When the tetragonal thorium gallium silicide ThGaSi (100) surface [#119] (8.3 Å film) is calculated with PBEsol, the mean density of states in a window of roughly ±0.2 eV centred on E_F is 0.636 states/eV per atom. We ran PBE on the metallic silver (111) surface (9.6 Å film) and found that its mean density of states in a window of roughly ±0.2 eV centred on E_F is 0.299 states/eV per atom. We ran PBEsol on orthorhombic YScAlInN₄ [#25] and found that its mean bond length at the Al site for 6-fold coordination is 2.245 Å. We ran PBEsol on a neutral iridium-on-protactinium antisite defect (Ir_{Pa}) in tetragonal PaIr₃ intermetallic [#123] (under +2.4% of biaxial strain in the (001) plane, 32-atom cell, Ir-rich) and found that its energy of formation is 2.8 eV. We ran PBEsol on the orthorhombic iron nickel boride FeNiB₂ (010) surface [#31] (5.1 Å film) and found that its work function Φ is 4.6 eV. When the cubic aluminum monophosphide (110) surface (7.8 Å film) is calculated with TPSS, the electron affinity is 4.3 eV. When a neutral bismuth-on-selenium antisite defect (Bi_{Se}) in tetragonal bismuth oxyselenide [#139] (25-atom cell, from the pure elements) is calculated with PBE+D3(BJ) (remark: doubtful: it includes the strain energy of another functional's geometry), the energy of formation is 2.4 eV. When the orthorhombic cobalt nickel silicide CoNiSi (001) surface [#62] (10.5 Å film) is calculated with LDA, the work function Φ is 4.9 eV. We ran PET-MAD-S 1.6 (machine-learned potential) on a neutral As vacancy (site 2 of 5) in In2Ga3As5 [Cm] (30-atom cell, from the pure elements) and found that its energy of formation is 2.1 eV. When monoclinic SiGeS₂Se₂ [#11] is calculated with optB88-vdW (remark: doubtful: it includes the strain energy of another functional's geometry), the heat of formation is -0.3 eV per atom. We ran PBEsol on a two-dimensional structure of indium(II) telluride and found that its electron affinity is 3.9 eV. When monoclinic Ti₂GeO₆ [#5] is calculated with rigid-ion Morse (force field) (remark: doubtful), the v_t (polycrystal) is 2.659 km/s and the θ_D from elastic constants is 339.1 K. When a sheet of CdZnCl4 is calculated with PBE, the theoretical band gap E_g is 4.0 eV. When a tin-on-bismuth substitution (Sn_{Bi}) in tetragonal Ga₂SbBi [#122] (1 in 8) is calculated with PBE (remark: doubtful), the substitution energy E_sub is 0.1 eV. We ran LDA on orthorhombic ordered Cd₀.₇₅Zn₀.₂₅Se [#25] and found that its electron effective mass m* is 0.05 m_0. We ran PBE on the rhombohedral ordered AlP₀.₅Sb₀.₅ (11-20) surface [#160] (16.6 Å film) and found that its surface energy γ is 0.5 J m-2. We ran r2SCAN on a neutral missing nitrogen atom (v_{N}) (next to 1 Ga and 3 In) in monoclinic indium gallium aluminum nitride In₂GaAlN₄ [#6] (32-atom cell, from the pure elements) (remark: doubtful: it includes the strain energy of another functional's geometry) and found that its energy of formation is 2.3 eV. We ran r2SCAN on a two-dimensional structure of Hf₂ZrSeS₅ and found that its in-plane ⟨Y_2D⟩ is 80.46 N/m. We ran PBEsol on a thin film exposing the (101) face of NiFe intermetallic (about 10 Å thick) and found that its net magnetization is 1.6 Bohr magnetons per atom. When a sheet of FeCl3 [P312] (1 layer) is calculated with rev-vdW-DF2, the average nearest-neighbor distance is 2.388 Å, the z_max − z_min of the atomic positions is 2.753 Å and the lattice parameter along the a axis is 6.049 Å. We ran PET-OMat-S (machine-learned potential) on the (11-20) surface plane of trigonal Ni₂Cu intermetallic [#164] (6.3 Å film) and found that its surface energy γ is 2.2 J m-2. We ran PBE on the trigonal niobium titanium nitride NbTiN₂ (11-20) surface [#156] (8.0 Å film) and found that its surface energy γ is 1.3 J m-2. When YCu [Pm-3m] is calculated with PBE, the volume is 21 A^3/atom. When the (100) surface plane of tetragonal ZrCuSn₂ intermetallic [#129] (6.2 Å film) is calculated with PET-OMat-S (machine-learned potential), the surface energy γ is 1.2 J m-2.